Simulation summary

first transition state in the aqueous oxidation of the Si-Ge bond of SiH2(OH)-Ge(GeH3)3 (a cluster model of SiGe) by H2O2, 3 further explicit waters, etchant at 1 mol/L, multistep oxidation; at this point: Si-O forms and 2 H transfers; B3LYP-D4/C-PCM; Si-Ge distance (bond to the leaving group) 2.444 Å; magnitude of the imaginary frequency 564 cm-1; Si-O distance (forming bond) 1.905 Å; angle between the forming bond and the bond to the leaving group 82 degrees
second intermediate in the aqueous cleavage of the Si-Ge bond of Si(GeH3)(OH)2-GeH3 (a cluster model of SiGe) by HO2⁻ (keeping its O-O bond), 3 further explicit waters, etchant at 1 mol/L, associative path; at this point: with the bond broken and a new group on the center; B3LYP-D4/C-PCM; Si-Ge distance (bond to the leaving group) 4.647 Å
Si(OSiH$_{3}$)$_{3}$-GeH$_{3}$ dissolved in water, before any attack on the bond shown by the dash; B3LYP-D4/C-PCM; Si-Ge distance (bond to the leaving group) 2.369 Å
first intermediate in the aqueous cleavage of the Si-Ge bond of SiH(GeH3)2-GeH3 (a cluster model of SiGe) by water, 3 further explicit waters, in pure water, associative path; at this point: adduct; B3LYP-D4/C-PCM; Si-Ge distance (bond to the leaving group) 2.640 Å; Si-O distance (new bond) 1.856 Å; angle between the new bond and the bond to the leaving group 176 degrees
third intermediate in the aqueous cleavage of the Si-Ge bond of Si(GeH3)F2-GeH3 (a cluster model of SiGe) by HF2⁻, 3 further explicit waters, etchant at 1 mol/L, associative path; at this point: with the bond broken and a new group on the center; B3LYP-D4/C-PCM; Si-Ge distance (bond to the leaving group) 5.223 Å
second transition state in the aqueous cleavage of the Si-Ge bond of Si(OSiH3)3-GeH3 (a cluster model of SiGe under its native oxide) by OH⁻, 3 further explicit waters, etchant at 1 mol/L, associative path; at this point: Si-Ge breaks; B3LYP-D4/C-PCM; Si-Ge distance (bond to the leaving group) 2.884 Å; magnitude of the imaginary frequency 88 cm-1
TS1 for Si-Ge hydrolysis of SiH(GeH$_{3}$)F-GeH$_{3}$ (SiGe cluster model) in water, 3 further explicit waters, in pure water, associative path; at this point: Si-O forms and 2 H transfers; B3LYP-D4/C-PCM; Si-Ge distance (bond to the leaving group) 2.402 Å; magnitude of the imaginary frequency 400 cm-1; Si-O distance (forming bond) 1.886 Å; angle between the forming bond and the bond to the leaving group 90 degrees
the intermediate in the aqueous oxidation of the Si-Ge bond of Si(GeH3)F2-GeH3 (a cluster model of SiGe) by H2O2, 3 further explicit waters, etchant at 1 mol/L, multistep oxidation; at this point: adduct; B3LYP-D4/C-PCM; Si-Ge distance (bond to the leaving group) 2.415 Å; Si-O distance (new bond) 1.845 Å; angle between the new bond and the bond to the leaving group 86 degrees